Calculated properties

r2SCAN+D4 predicts that alpha-hafnium nitride bromide has a min ω<sub>opt</sub>(Γ) of 56 cm^-1, a highest phonon frequency at Γ with the non-analytical term correction of 698 cm^-1 and a minimum eigenvalue of the static dielectric tensor of 4.60. r2SCAN+rVV10 predicts that Be<sub>2</sub>B<sub>3</sub>P<sub>7</sub>O<sub>24</sub> (P2/c, #13) has a min ω<sub>opt</sub>(Γ) of 85 cm^-1 and a highest phonon frequency at Γ with the non-analytical term correction of 1369 cm^-1. r2SCAN+rVV10 gives lithium aluminum iodide (LiAlI<sub>4</sub>) (I-4, #82) a min ω<sub>opt</sub>(Γ) of 38 cm^-1 and a highest phonon frequency at Γ with the non-analytical term correction of 361 cm^-1. r2SCAN+rVV10 gives defect chalcopyrite mercury gallium telluride a min ω<sub>opt</sub>(Γ) of 42 cm^-1, a highest phonon frequency at Γ with the non-analytical term correction of 225 cm^-1 and a dielectric factor 1/ε∞ − 1/ε0 in the Fröhlich coupling of 0.0274.